Calculated properties

formula, space group, functional, ΔEf [eV/atom]
Bi4FrF13, #82, r2SCAN, -2.65